DFT results

3C-SiC (space group F-43m), C on Si's site next to interstitial H, 3C polytype, charge 0, spin 1/2, about C3v symmetry, nucleus: Si with 4 C at 1.88 to 1.90 Å, 2.63 Å from the atom with the most spin, mean of 3 alike; DD-PBE0 on HSE06 geometries (remark: the isotropic part lacks core polarization); ²⁹Si a_iso -43.1 MHz; axial spin-dipolar term b of the ²⁹Si A-tensor (A∥ = a_iso + 2b) -2.76 MHz